{"formula": "cubic Cr4GeS8", "sg": "F-43m", "xc": "r2SCAN", "volume [Å³/atom]": 18.5}
{"formula": "tetragonal Y4Ge2N", "sg": "I4/mmm", "xc": "r2SCAN", "volume [Å³/atom]": 22.8}